First-principles data

According to r2SCAN, CoGa₂Mn (P4/mmm) has a states at the Fermi level per eV per atom of its element (Mn 3d) of 0.32, a states at the Fermi level per eV per atom of its element (Co 3d) of 0.49, a states at the Fermi level per eV per atom of its element (Ga 4s) of 0.012 and a states at the Fermi level per eV per atom of its element (Ga 4p) of 0.13.

According to r2SCAN, MnSn₂ (I4/mcm) has a states at the Fermi level per eV per atom of its element (Mn 3d) of 0.45, a states at the Fermi level per eV per atom of its element (Sn 5s) of 0.037 and a states at the Fermi level per eV per atom of its element (Sn 5p) of 0.24.

According to r2SCAN, Ga₃Mg₃Sn (Cmmm) has a states at the Fermi level per eV per atom of its element (Ga 4s) of 0.12, a states at the Fermi level per eV per atom of its element (Ga 4p) of 0.31, a states at the Fermi level per eV per atom of its element (Sn 5s) of 0.037 and a states at the Fermi level per eV per atom of its element (Sn 5p) of 0.44.

At the r2SCAN level, Ge₂Ir₃Sc₃Si (P6̄2m) shows a states at the Fermi level per eV per atom of its element (Sc 3d) of 0.29, a states at the Fermi level per eV per atom of its element (Ir 5d) of 0.25, a states at the Fermi level per eV per atom of its element (Ge 4s) of 0.004, a states at the Fermi level per eV per atom of its element (Ge 4p) of 0.097 and a states at the Fermi level per eV per atom of its element (Si 3p) of 0.21.

At the r2SCAN level, Ni2Ge3 (Pnma) shows a states at the Fermi level per eV per atom of its element (Ni 3d) of 0.19, a states at the Fermi level per eV per atom of its element (Ge 4s) of 0.030 and a states at the Fermi level per eV per atom of its element (Ge 4p) of 0.17.

According to r2SCAN, Cu₂Pd₄Pt₃ (C2/m) has a states at the Fermi level per eV per atom of its element (Pd 4d) of 1.02, a states at the Fermi level per eV per atom of its element (Pt 5d) of 1.28 and a states at the Fermi level per eV per atom of its element (Cu 3d) of 0.31.

According to r2SCAN, Fe3Rh3Pd2 (Immm) has a states at the Fermi level per eV per atom of its element (Fe 3d) of 0.62, a states at the Fermi level per eV per atom of its element (Rh 4d) of 0.29 and a states at the Fermi level per eV per atom of its element (Pd 4d) of 0.45.

At the r2SCAN level, NbP₂Ta (Imm2) shows a states at the Fermi level per eV per atom of its element (Ta 5d) of 0.070, a states at the Fermi level per eV per atom of its element (Nb 4d) of 0.084 and a states at the Fermi level per eV per atom of its element (P 3p) of 0.009.

According to r2SCAN, Al₃PdPt (P3m1) has a states at the Fermi level per eV per atom of its element (Pd 4d) of 0.084, a states at the Fermi level per eV per atom of its element (Pt 5d) of 0.099 and a states at the Fermi level per eV per atom of its element (Al 3p) of 0.17.

At the r2SCAN level, FeNi4Ir (Cmmm) shows a states at the Fermi level per eV per atom of its element (Fe 3d) of 0.25, a states at the Fermi level per eV per atom of its element (Ni 3d) of 0.58 and a states at the Fermi level per eV per atom of its element (Ir 5d) of 0.44.

According to r2SCAN, AlTa₆V (Pm3̄) has a states at the Fermi level per eV per atom of its element (Ta 5d) of 0.84, a states at the Fermi level per eV per atom of its element (V 3d) of 1.39 and a states at the Fermi level per eV per atom of its element (Al 3p) of 0.12.

At the r2SCAN level, Al₂Ga₅Mg₂ (P1̄) shows a states at the Fermi level per eV per atom of its element (Ga 4s) of 0.085, a states at the Fermi level per eV per atom of its element (Ga 4p) of 0.35 and a states at the Fermi level per eV per atom of its element (Al 3p) of 0.22.

According to r2SCAN+rVV10, GaTh5Se4 (I4/m) has a states at the Fermi level per eV per atom of its element (Ga 4s) of 0.004, a states at the Fermi level per eV per atom of its element (Ga 4p) of 0.25, a states at the Fermi level per eV per atom of its element (Th 6d) of 0.61, a states at the Fermi level per eV per atom of its element (Th 5f) of 0.40 and a states at the Fermi level per eV per atom of its element (Se 4p) of 0.044.

At the r2SCAN level, Sc2ZrRh3 (Cmmm) shows a states at the Fermi level per eV per atom of its element (Sc 3d) of 0.48, a states at the Fermi level per eV per atom of its element (Zr 4d) of 0.79 and a states at the Fermi level per eV per atom of its element (Rh 4d) of 0.60.

According to r2SCAN+rVV10, Ce₆S₁₂U (R3̄) has a states at the Fermi level per eV per atom of its element (Ce 5d) of 0.016, a states at the Fermi level per eV per atom of its element (Ce 4f) of 3.20, a states at the Fermi level per eV per atom of its element (U 6d) of 0.059, a states at the Fermi level per eV per atom of its element (U 5f) of 0.45 and a states at the Fermi level per eV per atom of its element (S 3p) of 0.014.

According to r2SCAN, YFeGa2 (Cmmm) has a states at the Fermi level per eV per atom of its element (Y 4d) of 0.49, a states at the Fermi level per eV per atom of its element (Fe 3d) of 0.73, a states at the Fermi level per eV per atom of its element (Ga 4s) of 0.019 and a states at the Fermi level per eV per atom of its element (Ga 4p) of 0.24.